DFT results

With optB88-vdW, we obtain for the (100) surface of Ca2IrPdZn [Imm2] (8.3 Å film) a work function of 2.8 eV.
Calculations on the (010) surface of WAs2 [Cmc21] (5.9 Å film) with MS-B86bl yield a work function of 4.8 eV.
Calculations on the (100) facet of PtPd$_4$Bi [C2/m] (9.3 Å thin film) with PBEsol yield a work function of 4.9 eV.
Calculations on a Sr2AuN(11-20) slab [R-3m, rhombohedral] (film thickness 5.7 Å) with PBEsol yield a work function of 2.8 eV.
With r²SCAN, we obtain for the (101) facet of Sc$_3$AuIn$_2$ [P4/mmm] (12.7 Å thin film) a work function of 3.7 eV.
With BLYP, we obtain for the (100) surface of LaRuNAs [P4/nmm] (6.1 Å film) a work function of 2.7 eV.
With BEEF-vdW, we obtain for the (110) facet of Ba$_3$Ag$_2$Zn$_4$ [C2/m] (8.6 Å thin film) a work function of 3.0 eV.
Calculations on a 2D slab of HfNb$_2$Te$_6$ [C2/m] (number of layers: 1) with rVV10 yield a work function of 4.9 eV.
With r²SCAN, we obtain for the (110) facet of ordered Ga$_{0.7}$Al$_{0.3}$ [C2/m] (7.7 Å thin film) a work function of 4.5 eV.
With r²SCAN+D3(BJ), we obtain for the (100) surface of Rh5Ge2Si [Pbam] (8.1 Å film) a work function of 4.5 eV.
With HSE06, we obtain for the (10$\bar{1}$0) facet of Mn$_2$Ge [P6$_3$/mmc] (14.2 Å thin film) (remark: doubtful) a work function of 4.1 eV.
Calculations on the (010) surface of Hf2Se3 [P21/m] (5.5 Å film) with r²SCAN yield a work function of 4.3 eV.